First-principles data

Al in Fm-3m, no. 225, (111) cleavage with H occupying interstitial sites on the fracture plane, 7.26 H atoms/nm² (1 per 2 primitive surface cells), charge-neutral supercell, cleaved between atomic layers 2.30 Å apart by r²SCAN → rigid decohesion energy at an opening of 2.2 Å 1.080 J m-2, energy per unit area to pull the two halves far apart without relaxation 1.246 J m-2
Si in Fd-3m, no. 227, (111) cleavage with He occupying interstitial sites on the fracture plane, 1.95 He atoms/nm² (1 per 4 primitive surface cells), charge-neutral supercell, cleaved between atomic layers 2.36 Å apart by r²SCAN → rigid decohesion energy at an opening of 0.25 Å 0.237 J m-2, rigid decohesion energy at an opening of 0.45 Å 0.612 J m-2, rigid decohesion energy at an opening of 0.61 Å 0.949 J m-2, rigid decohesion energy at an opening of 0.65 Å 1.034 J m-2, rigid decohesion energy at an opening of 0.9 Å 1.549 J m-2, rigid decohesion energy at an opening of 1.4 Å 2.397 J m-2
Cu in Fm-3m, cleavage through a sheet of Al on Cu sites in the (111) plane, 4.52 Al per nm² or 1 per 4 primitive cells of the plane, neutral cell, cut between atomic planes 2.06 Å apart by r²SCAN → rigid decohesion energy at an opening of 0.25 Å 0.284 J m-2, rigid decohesion energy at an opening of 0.45 Å 0.696 J m-2, rigid decohesion energy at an opening of 0.65 Å 1.123 J m-2, rigid decohesion energy at an opening of 0.9 Å 1.594 J m-2, rigid decohesion energy at an opening of 1.4 Å 2.256 J m-2, rigid decohesion energy at an opening of 2.2 Å 2.759 J m-2
AlN in P63mc, no. 186, decohesion at a (10-10) layer of magnesium atoms substituting for aluminum, wurtzite, 1.62 Mg atoms/nm² (1 per 4 primitive surface cells), charge-neutral supercell, cleaved across an interlayer spacing of 1.79 Å, both faces terminated by Al and N by r²SCAN → rigid decohesion energy at an opening of 0.25 Å 0.539 J m-2, rigid decohesion energy at an opening of 0.45 Å 1.329 J m-2, rigid decohesion energy at an opening of 0.65 Å 2.141 J m-2, rigid decohesion energy at an opening of 0.9 Å 3.036 J m-2, rigid decohesion energy at an opening of 1.4 Å 4.266 J m-2, rigid decohesion energy at an opening of 2.2 Å 5.121 J m-2
Co in P63/mmc, no. 194, decohesion at a (0001) layer of iron atoms substituting for cobalt, 4.78 Fe atoms/nm² (1 per 4 primitive surface cells), charge-neutral supercell, cleaved between atomic layers 1.98 Å apart by GGA-PBEsol → rigid decohesion energy at an opening of 0.25 Å 0.400 J m-2, rigid decohesion energy at an opening of 0.45 Å 1.048 J m-2, rigid decohesion energy at an opening of 0.55 Å 1.406 J m-2, rigid decohesion energy at an opening of 0.65 Å 1.765 J m-2, rigid decohesion energy at an opening of 0.9 Å 2.597 J m-2, rigid decohesion energy at an opening of 1.4 Å 3.816 J m-2
WSi2 in I4/mmm, no. 139, mode I cleavage on (100), C11b phase, cleavage at an interlayer spacing of 1.61 Å, mixed W/Si termination on both faces by r²SCAN → rigid decohesion energy at an opening of 0.15 Å 0.174 J m-2, rigid decohesion energy at an opening of 0.3 Å 0.613 J m-2, rigid decohesion energy at an opening of 0.45 Å 1.207 J m-2, rigid decohesion energy at an opening of 0.6 Å 1.872 J m-2, rigid decohesion energy at an opening of 0.8 Å 2.750 J m-2, rigid decohesion energy at an opening of 1.05 Å 3.700 J m-2
Ru in P63/mmc, cleavage on the (10-10) plane, cut between atomic planes 1.56 Å apart by r²SCAN (remark: r2SCAN probably overstates the clean faces' magnetism) → rigid decohesion energy at an opening of 0.15 Å 0.198 J m-2, rigid decohesion energy at an opening of 0.3 Å 0.668 J m-2, rigid decohesion energy at an opening of 0.45 Å 1.278 J m-2, rigid decohesion energy at an opening of 0.56 Å 1.758 J m-2, rigid decohesion energy at an opening of 0.6 Å 1.935 J m-2, rigid decohesion energy at an opening of 0.8 Å 2.788 J m-2